Calculated properties

PBEsol ΔSCF on r²SCAN geometries run on 2H-molybdenum(IV) sulfide, N_{S}–P_{S} complex, 2H polytype, at the measured lattice, charge 0, atom: P with 1 N at 2.02 Å and 3 Mo at 2.42 Å, part of the defect (remark: such values missed their lab check, which had only other elements) finished: core-level P 2p binding-energy shift (relative to P on S's site at charge -1) = 1.63 eV
r²SCAN ΔSCF run on gallium(III) phosphide, point defect O_{P}, charge -1, atom: P with 4 Ga at 2.35 to 2.76 Å, 3.3 Å from the defect (remark: such values missed their lab check, which had only other elements) finished: core-level P 2p binding-energy shift (relative to the perfect crystal) = -0.63 eV, initial-state part of the P 2p shift (relative to the perfect crystal) = -0.55 eV, final-state (screening) part of the P 2p shift (relative to the perfect crystal) = -0.08 eV
HSE06 ΔSCF on r²SCAN geometries run on β-Si3N4 (P63/m), C on Si's site next to P on Si's site, charge -1, atom: P with 4 N at 1.54 to 1.69 Å, part of the defect (remark: such values missed their lab check, which had only other elements) finished: core-level P 2p binding-energy shift (relative to P on Si's site at charge +1) = -1.94 eV
HSE06 ΔSCF on r²SCAN geometries run on zinc-blende InP (F-43m), vacancy of In, charge -3, atom: P with 3 In at 2.53 Å, 2.2 Å from the defect (remark: such values missed their lab check, which had only other elements; one k-point can split like atoms by about 0.3 eV) finished: core-level P 2p binding-energy shift (relative to the perfect crystal) = -1.26 eV
PBEsol ΔSCF on r²SCAN geometries run on alpha-quartz silicon dioxide, Hf_{Si}–P_{Si} complex, charge +1, atom: P with 4 O at 1.51 to 1.54 Å, part of the defect (remark: such values missed their lab check, which had only other elements) finished: core-level P 2p binding-energy shift (relative to P on Si's site at charge +1) = -0.37 eV
r²SCAN ΔSCF run on germanium, P_{Ge}–Si_{Ge} complex, at the measured lattice, charge +1, atom: P with 1 Si at 2.35 Å and 3 Ge at 2.43 Å, part of the defect (remark: such values missed their lab check, which had only other elements; one k-point can split like atoms by about 0.3 eV) finished: core-level P 2p binding-energy shift (relative to P on Ge's site at charge +1) = 0.05 eV, initial-state part of the P 2p shift (relative to P on Ge's site at charge +1) = 0.02 eV, final-state (screening) part of the P 2p shift (relative to P on Ge's site at charge +1) = 0.03 eV
r²SCAN ΔSCF run on gallium(III) nitride, As_{N}–P_{N} complex, charge +2, atom: P with 4 Ga at 2.26 to 2.48 Å and 1 As at 2.46 Å, part of the defect (remark: such values missed their lab check, which had only other elements; less sure, as charge may have moved towards the hole) finished: core-level P 2p binding-energy shift (relative to P on Ga's site at charge +2) = -4.14 eV, final-state (screening) part of the P 2p shift (relative to P on Ga's site at charge +2) = -0.82 eV
r²SCAN ΔSCF run on 4H-silicon carbide, F_{C}–P_{Si} complex, 4H polytype, charge 0, on the Si site with 4 C at 1.89 to 1.90 Å and the C site with 4 Si at 1.89 Å, atom: P with 3 C at 1.85 to 1.88 Å, part of the defect (remark: such values missed their lab check, which had only other elements) finished: core-level P 2p binding-energy shift (relative to P on Si's site at charge +1) = -2.53 eV, initial-state part of the P 2p shift (relative to P on Si's site at charge +1) = -2.31 eV, final-state (screening) part of the P 2p shift (relative to P on Si's site at charge +1) = -0.22 eV
HSE06 ΔSCF on r²SCAN geometries run on zinc-blende SiGe, P_{Si}–H_{i} complex, an ordered alloy, charge 0, atom: P with 1 H at 1.49 Å and 4 Ge at 2.38 to 2.73 Å, part of the defect (remark: such values missed their lab check, which had only other elements; one k-point can split like atoms by about 0.3 eV) finished: core-level P 2p binding-energy shift (relative to P on Ge's site at charge +1) = -0.53 eV
HSE06 ΔSCF on r²SCAN geometries run on α-aluminium oxide (R-3c), point defect P_{O}, charge +1, atom: P with 1 O at 1.84 Å and 4 Al at 2.13 to 2.34 Å, part of the defect (remark: such values missed their lab check, which had only other elements) finished: core-level P 2p binding-energy shift (relative to P on Al's site at charge +2) = -6.89 eV